DFT results

According to PBEsol, Ti4PtZn (space group C2/m) has a formation energy per atom of -0.5 eV atom⁻¹.

At the BLYP level, Pd3Nb2S8 (space group Pbam, orthorhombic) (at the lattice parameters of Pd3Nb2Se8) (remark: doubtful: a control may not isolate what it is meant to, or may not be quite as described) shows a hole eff. mass (directional harmonic avg.) of 1.028 m0.

According to PBE+D3(BJ), Sn3GeSe8 (space group P2/m, monoclinic) has a lattice parameter a of 6.556 angstrom, a lattice parameter b of 3.790 angstrom, a lattice constant c of 11.94 angstrom, a density ρ of 5.933 g/cm^3, a mean nearest-neighbour distance of 2.672 angstrom and a conventional unit-cell parameter β of 90.25 °.

According to r2SCAN+D3(BJ), As5SbSe2Te7 (space group P3m1, trigonal) has a theoretical band gap of 0.1 eV.

At the r2SCAN+D3(BJ) level, NaHgP (space group P6_3mc, hexagonal) shows a polycrystalline shear modulus in the Voigt-Reuss-Hill approximation of 14.85 GPa, an E_Hill of 38.92 GPa, a second-order elastic constant C11 of 100.5 GPa, a second-order elastic constant C12 of 43.84 GPa, a second-order elastic constant C13 of 7.17 GPa and a second-order elastic constant C33 of 39.44 GPa.

At the SevenNet-l3i5 (machine-learned potential) level, TaMoCo4 (space group F-43m, cubic) shows a formation energy per atom of -0.2 eV atom⁻¹.

According to LDA, B20 MnSi (space group P213) (-0.8% uniaxial strain along [111]) has an average DOS within approximately ±0.2 eV of the Fermi level of 0.664 states/eV per atom, a spin polarization around the Fermi energy of -40.70 % and a largest on-site spin moment of 1.042 Bohr magnetons. When unstrained MnSi (B20, P213) is measured, the ordered moment is 0.4 μB (for Mn, approximate, helical ordered state).

At the LDA level, ZnSn3O4 (space group I4mm, tetragonal) shows a theoretical band gap of 1.2 eV.

According to PBEsol, HfSiC2 (space group P3m1) (on the lattice of TiSiC2) has a mean nearest-neighbour distance of 1.876 angstrom and an average distance from the Hf site to its 4 nearest neighbors of 2.036 angstrom.

At the PBE level, InAuO (space group Cmme, orthorhombic) (-2.25% biaxial strain parallel to (001)) (remark: doubtful) shows a minimum first-shell distance around In of 2.385 angstrom and a maximum distance from In to its first-shell neighbors of 2.385 angstrom.

At the MACE-MPA-0 (machine-learned potential) level, CoNiGeSi (space group P2_1/m, monoclinic) (+1% biaxial strain parallel to (010)) shows a strain energy per atom of 0.995 meV per atom and a direction-averaged in-plane stress σip (positive for tension) of 1.236 GPa.

At the PET-OMAD-S+D3(BJ) (machine-learned potential) level, Hg4GeS6 (space group Cc) (+1.5% biaxial strain in the (001) plane) shows a strain energy per atom of 2.237 meV per atom and a direction-averaged in-plane stress σip (positive for tension) of 1.077 GPa.

At the r²SCAN level, LiPt (space group P213) shows a density ρ of 12.66 g/cm^3, a mean nearest-neighbour distance of 2.410 angstrom, a lattice parameter a of 4.732 angstrom and an average distance from the Li site to its 7 nearest neighbors of 2.538 angstrom.

At the PBEsol level, A-site-ordered perovskite calcium copper titanate (+1.5% biaxial strain parallel to (111), zero out-of-plane strain) shows an average DOS within approximately ±0.4 eV of the Fermi level of 0.168 states/eV per atom, a spin polarization around the Fermi energy of 1.20 %, a largest on-site spin moment of 0.538 Bohr magnetons, a strain energy per atom of 6.405 meV per atom and a direction-averaged in-plane stress σip (positive for tension) of 7.150 GPa. When unstrained CaCu3Ti4O12 (perovskite-like, Im-3) is measured, the ordered moment is 1 μB (powder, for Cu, neutron diffraction).

According to PBEsol, Ti2Ni2GeSi3 (space group Pm) has an average volume per atom of 14 Å3/atom.

According to PBEsol+D3(BJ), MgHgS2 (space group P-4m2) has a lowest ω_opt(Γ) (< 0 if imaginary) of 48.94 cm⁻¹.

At the MS2 level, ZrNb2TiSi4 (space group Pmm2, orthorhombic) (under an applied pressure of 10 GPa) shows an average volume per atom of 15 Å3/atom.

At the PBE+D3(BJ) level, WSeS (tungsten sulfoselenide) (space group P-6m2, hexagonal) (ε_[11-20] = -2.25%, uniaxial) (remark: doubtful) shows an electron effective mass m* of 0.54 m0.

According to rigid-ion Morse (force field), MgZnO2 (space group P3m1, trigonal) (-1.5% biaxial strain parallel to (0001)) has an average volume per atom of 12 Å3/atom.

At the PBE level, LaLuO3 (space group P3m1) (at 4 GPa) (remark: without LO-TO splitting) shows a maximum zone-center phonon frequency (no LO-TO splitting) of 523 cm⁻¹.

According to PBE, ScNbFe4 (space group P-6m2, hexagonal) has an average volume per atom of 14 Å3/atom.

According to LDA, Ga2Al4N3Sb3 (space group P3m1, trigonal) has a theoretical band gap of 0.0 eV.

At the PBEsol level, WC-type tantalum nitride (-1% biaxial strain parallel to (0001)) (remark: without LO-TO splitting) shows a maximum zone-center phonon frequency (no LO-TO splitting) of 569 cm⁻¹.

According to PET-OMat-S (machine-learned potential), NiPtAg2Co4 (space group P4/mmm, tetragonal) (remark: without LO-TO splitting) has a maximum zone-center phonon frequency (no LO-TO splitting) of 260 cm⁻¹.

At the Stillinger-Weber (force field) level, Hg7S5Se2 (space group R3m, rhombohedral) shows a second-order elastic constant C44 of 20.22 GPa.

At the PBE+D3(BJ) level, rock salt lithium chloride (+1% biaxial strain parallel to (001)) shows a strain energy per atom of 0.343 meV per atom and a direction-averaged in-plane stress σip (positive for tension) of 0.761 GPa.

According to MACE-MPA-0 (machine-learned potential), LaZrNO2 (space group Pmma) has a formation energy per atom of -2.7 eV atom⁻¹.

At the AM05 level, Rb2PNO6 (space group Pm, monoclinic) shows a formation energy per atom of -1.6 eV atom⁻¹.

According to PBE, NaLaMn2O6 (space group P4/mmm, tetragonal) (ferromagnetic (001) planes stacked antiferromagnetically) has a total magnetic moment per atom of 0.0 μ_B/atom.

At the LDA (VWN) level, EuGa4 (space group I4/mmm, tetragonal) (+3% biaxial strain parallel to (001)) shows a largest on-site spin moment of 6.744 Bohr magnetons.

According to PBE, NbMoN2 (space group P-3m1) (+2% biaxial strain in the (11-20) plane) has an average DOS within approximately ±0.2 eV of the Fermi level of 0.439 states/eV per atom, a strain energy per atom of 17.02 meV per atom and a direction-averaged in-plane stress σip (positive for tension) of 12.29 GPa.

According to SevenNet-l3i5 (machine-learned potential), Ruddlesden–Popper La4Co3O10 (space group I4/mmm, tetragonal) has an average volume per atom of 12 Å3/atom.